First-principles data

wurtzite aluminum nitride, Ge_Al-H_i complex, charge -1, spin 1/2, about Cs symmetry, nucleus: Al with 4 N at 1.87 to 1.90 Å, 6.23 Å from the atom with the most spin, mean of 2 alike; PBEsol on HSE06 geometries (remark: this charge is never the stable one); ²⁷Al nuclear quadrupole coupling constant (NQCC) 2.21 MHz; integrated spin magnetization in the atom's Voronoi volume 0.002 electrons
alpha-alumina, Rh_Al defect, charge -1, spin 1/2, about C1 symmetry, nucleus: Al with 6 O at 1.82 to 2.03 Å, 2.76 Å from the atom with the most spin; HSE06; ²⁷Al nuclear quadrupole coupling constant (NQCC) -1.91 MHz; asymmetry of the EFG tensor 0.47; integrated spin magnetization in the atom's Voronoi volume -0.002 electrons; s contribution to the site's PAW-sphere spin magnetisation -0.001 electrons; Np↑ − Np↓ in the atom's PAW sphere -0.001 electrons